Within PBEsol, trigonal SnSrP2O8 [P-3, trigonal] is found to have an E_form of -2.41 eV/atom.
Within HSE06, tetragonal BeBa3N2O [P4/mmm, tetragonal] (remark: doubtful: it includes the strain energy of another functional's geometry) is found to have an E_form of -1.21 eV/atom.
cubic MgZn3Se4 (magnesium zinc selenide) [P-43m, cubic] was studied in PET-OMat-S (machine-learned potential), where its E_form equals -0.84 eV/atom.
K3Ta2BiO9 [P-3m1] was studied in MACE-MPA-0 (machine-learned potential), where its E_form equals -2.29 eV/atom.